Neutral tin on the selenium site (Sn_Se) (next to 1 Pt and 2 Sn) in a sheet of Sn2ZrPtS4Se4 (36-atom cell, from the pure elements) was studied in DFT (PBEsol), where its formation energy E_f equals 0.9 eV.